Q: What does r2SCAN+SOC give for a Mo_W center (next to 8 W) in V3W5 [Im-3m] (1 in every 20 substituted)?
A: The density of states within about 0.4 eV of the Fermi energy is 0.612 states/eV per atom.

Task: estimate the r2SCAN result for a (10-10)-oriented surface of Zn2Al7 [P-31m] (slab thickness = 4.2 Å).
Answer: mean nearest-neighbour distance 2.779 Å, film thickness measured between the outermost atomic centers 2.853 Å and minimum atomic pair distance r_min 2.702 Å

Q: What does r2SCAN give for Ag2CuTiS4 [I-42m]?
A: The a-axis length is 5.457 Å and the lattice parameter c is 11.37 Å.

Q: What does HISS give for GaTe (gallium(II) telluride) [R-3m]?
A: The calculated Eg is 1.1 eV.
When GaTe (monoclinic, C2/m) is measured, the band gap is 1.8 eV (direct).